formula & space group & theory & density of states within about 0.2 eV of the Fermi energy [states/eV per atom] \\
\hline
Ag$_{2}$Al$_{6}$NiRu & Amm2 & AM05 & 0.341 \\